With DFT (r2SCAN), we obtain for orthorhombic Sr4In2Au6Sn3Ge5 (Fmm2, #42) a calculated electronic band gap of 0.00 eV.